DFT results

According to DFT-PBE, the Zn$_\text{Ga}$ defect (site 2 of 7) in rhombohedral Ga$_7$AlN$_2$P$_6$ in R3m (4.76% Zn substitution) (remark: doubtful) has a net magnetic moment of the simulation cell (spin only) of 0.200 Bohr magnetons and a highest spin magnetic moment among all atomic sites of 0.026 Bohr magnetons.